tetragonal SnSrLi₂Se₄ (I-42m), (100) face, film thickness 10.5 Å by rev-vdW-DF2 -> E_vac − E_CBM 4.39 eV
Cs2TeCl4I2 (I4/mmm), (101) surface, 6.3 Å film by PBEsol -> E_vac − E_CBM 3.57 eV
tetragonal Zn₄MgSe₅ (I-4), (100) face, film thickness 9.0 Å by PBEsol -> E_vac − E_CBM 4.36 eV
tetragonal VFr₂OF₅ (I4mm), (100) face, film thickness 12.7 Å by r2SCAN+rVV10 -> E_vac − E_CBM 4.56 eV
triclinic Ga₃InPAs₃ (P1), (010) face, film thickness 4.0 Å by LDA -> E_vac − E_CBM 3.88 eV
Sn₃GeS₄Se₄, 2D sheet by rev-vdW-DF2 -> E_vac − E_CBM 5.59 eV
orthorhombic IrAsTe (Pca2₁), (010) face, film thickness 18.5 Å by r²SCAN -> E_vac − E_CBM 4.40 eV
InGaS2 (Cm), sheet, 1 layer by LDA (remark: doubtful) -> E_vac − E_CBM 3.80 eV
monoclinic Cd₃S₂Se (Cc), (010) face, film thickness 7.3 Å by BLYP+D3 -> E_vac − E_CBM 3.89 eV
orthorhombic SnTiS₄ (Imma), (110) face, film thickness 5.0 Å by r²SCAN -> E_vac − E_CBM 5.08 eV
monoclinic ZrZn₂F₈ (C2/m), (001) face, film thickness 8.5 Å by PBEsol -> E_vac − E_CBM 3.44 eV
trigonal GaIn₃PAs₃ (P3m1), (11-20) face, film thickness 10.5 Å by PBEsol+D3(BJ) -> E_vac − E_CBM 4.04 eV